formula; space group; system; method; remark; result
(110) Pd4AgO8 surface; C2/m; 5.2 Å film; DFT-r2SCAN; -; DOS near EF (about ±0.2 eV) 0.527 states/eV per atom
MoRu2Al; P4/mmm; (110) surface, 4.2 Å film; DFT-HSE06; -; DOS near EF (about ±0.2 eV) 0.580 states/eV per atom
ZrTa2WC4; -; (11-20) film, about 8 Å thick; DFT-PBEsol; -; DOS near EF (about ±0.2 eV) 0.462 states/eV per atom
(110) PtPdCu2 surface; Fm-3m; 6.3 Å film; r2SCAN+SOC; doubtful; DOS near EF (about ±0.2 eV) 1.116 states/eV per atom
Fe2Zr3Si4; -; (010) film, about 8 Å thick (on the ordered crystal's own axes), with Cu for the outermost Fe; HISS; -; DOS near EF (about ±0.2 eV) 0.317 states/eV per atom
(110) Sc5RuAu4 surface; P4/mmm; 9.3 Å film; DFT-PBEsol; -; DOS near EF (about ±0.2 eV) 0.785 states/eV per atom
(101) La4RhPd surface; P4/mcc; 7.1 Å film; HSEsol; -; DOS near EF (about ±0.2 eV) 0.941 states/eV per atom
(010) Hf2ZrCoCu2Al3 surface; Amm2; 11.1 Å film; DFT-PBEsol; -; DOS near EF (about ±0.2 eV) 0.722 states/eV per atom
Sc3Au2Cu; P4/mmm; (110) surface, 9.4 Å film; HSE12s; -; DOS near EF (about ±0.2 eV) 0.680 states/eV per atom
Ti2Ga; Cmcm; (001) surface, 6.8 Å film; r2SCAN+SOC; -; DOS near EF (about ±0.2 eV) 1.375 states/eV per atom
VPt; P4/mmm; (101) surface, 15.4 Å film; DFT (LDA); -; DOS near EF (about ±0.2 eV) 0.942 states/eV per atom
TiNb2Ru3; P4/mmm; -; DFT-PBEsol; -; "DOS near EF (about ±0.2 eV) 0.957 states/eV per atom; G_VRH 79.67 GPa; Young's modulus E in the Hill approximation 216.0 GPa; elastic stiffness constant C11 366.4 GPa; elastic stiffness constant C12 182.5 GPa; elastic stiffness constant C13 201.1 GPa"
V2Ga; -; (110) film, about 11 Å thick, with Ge for the outermost Ga; DFT-PBEsol; -; "DOS near EF (about ±0.2 eV) 1.093 states/eV per atom; spin polarization ratio near the Fermi energy -16.29 %; maximum site-projected spin moment 0.600 Bohr magnetons"
(110) ordered Hf0.5Ti0.5Si2 surface; F222; 6.3 Å film; DFT-r2SCAN; -; DOS near EF (about ±0.2 eV) 0.479 states/eV per atom
(11-20) LaNiSi2 surface; R-3m; 3.9 Å film; AM05; -; DOS near EF (about ±0.2 eV) 0.887 states/eV per atom
Pt2Al3; P-3m1; (11-20) surface, 6.3 Å film; DFT-PBEsol; doubtful; DOS near EF (about ±0.2 eV) 0.331 states/eV per atom
CaScB4; P6/mmm; (11-20) surface, 4.8 Å film; DFT-r2SCAN; -; DOS near EF (about ±0.2 eV) 0.719 states/eV per atom
La8PdSn2; -; (001) film, about 13 Å thick (on the ordered crystal's own axes); rMS-RPBEl; -; DOS near EF (about ±0.2 eV) 1.018 states/eV per atom
CrNbCN; R3m; (11-20) surface, 4.6 Å film; DFT-r2SCAN; -; "DOS near EF (about ±0.2 eV) 0.434 states/eV per atom; spin polarization ratio near the Fermi energy 36.50 %; maximum site-projected spin moment 2.853 Bohr magnetons"
(001) Ti2Sn surface; Pnma; 12.8 Å film; DFT-PBEsol; -; DOS near EF (about ±0.2 eV) 1.124 states/eV per atom
(100) Ru2Si surface; C2/m; 19.4 Å film; DFT-r2SCAN; -; DOS near EF (about ±0.2 eV) 0.704 states/eV per atom
(110) MnFeNiGa surface; F-43m; 6.0 Å film; HISS; -; "DOS near EF (about ±0.2 eV) 0.257 states/eV per atom; spin polarization ratio near the Fermi energy 2.51 %; maximum site-projected spin moment 4.189 Bohr magnetons"
Sr2Ir2Sn; C2/c; -; DFT-PBEsol; -; "DOS near EF (about ±0.2 eV) 0.282 states/eV per atom; G_VRH 35.99 GPa; Young's modulus E in the Hill approximation 93.71 GPa; ν_VRH 0.302; vL (polycrystal) 3.684 km/s; S-wave velocity of the polycrystalline material 1.963 km/s"
Sc2Ni2Si; Immm; -; DFT (LDA); -; DOS near EF (about ±0.2 eV) 0.826 states/eV per atom
(110) Ti3Nb2Ru5 surface; P4/mmm; 6.5 Å film; DFT-r2SCAN; doubtful; DOS near EF (about ±0.2 eV) 0.671 states/eV per atom
CaScSe2; P4/mmm; -; DFT-r2SCAN; -; "DOS near EF (about ±0.2 eV) 0.427 states/eV per atom; Fermi velocity averaged over the Fermi surface 5.515 10⁵ m/s"
Mg3Y2Co2; Cmmm; -; HISS; -; DOS near EF (about ±0.2 eV) 0.289 states/eV per atom
PdIrTe3; Cmc21; -; BEEF-vdW; -; DOS near EF (about ±0.2 eV) 0.596 states/eV per atom
WRh3; P63/mmc; -; DFT-HSE06; -; DOS near EF (about ±0.2 eV) 0.591 states/eV per atom
(0001) Ni2InGa2 surface; P-3m1; 9.7 Å film; WC; -; DOS near EF (about ±0.2 eV) 0.385 states/eV per atom
(100) BaPtGa surface; P4/nmm; 6.9 Å film; rev-vdW-DF2; -; DOS near EF (about ±0.2 eV) 0.628 states/eV per atom
Ta8Sn; I4/mmm; (110) surface, 6.9 Å film; HSE12s; -; DOS near EF (about ±0.2 eV) 1.063 states/eV per atom